Calculated properties

1. TaF5 on hydroxylated α-cristobalite SiO2(101) with 4.9 Q3 silanols per nm², intact molecule, surface coverage 0.61 nm^-2: ωB97M-V//r²SCAN+rVV10 (remark: the same calculation in r2SCAN+rVV10 missed its lab check; counts from the monomer, though the vapour can be largely dimers) adsorption energy (negative if bound) -1.35 eV